Computed values

- Ti2Ni-type Hf2Rh, neutral vacant rhodium site (VRh), Rh-rich case, periodic cell with 24 atoms: PBEsol E_form 2.94 eV
- Cs4H3Br [Pmmm], neutral vacant cesium site (VCs) (site 1 of 3), 32-atom supercell, elemental reference states: MACE-MPA-0 (machine-learned potential) E_form 0.70 eV
- BaCo2Ga9 [P6/mmm], neutral vacant gallium site (VGa) (2-fold site), 24-atom supercell, elemental reference states: r²SCAN E_form 1.85 eV
- Hf3Zr3NiSb2 [P31m], neutral H interstitial, 27-atom cell, from the pure elements: MACE-MPA-0 (machine-learned potential) E_form -0.59 eV
- BaAu2AlSn [P4/nmm], neutral Sn-on-Au antisite (4-fold site), 30-atom cell, from the pure elements: PBEsol (remark: doubtful: it relaxed to a cell whose proportions differ from the given one's by over 8%) E_form 0.37 eV
- Fe2NiZnN [P4/mmm], neutral vacant nickel site (VNi), 30-atom supercell, elemental reference states: PBEsol E_form 0.89 eV
- Ta2RuFe3 [P63/mmc], neutral vacant iron site (VFe), 36-atom supercell, elemental reference states: PET-OMat-S (machine-learned potential) E_form 1.88 eV
- Y3Ru2Al9 [Immm], neutral vacant ruthenium site (VRu), 28-atom supercell, elemental reference states: PET-OMat-S (machine-learned potential) E_form 2.23 eV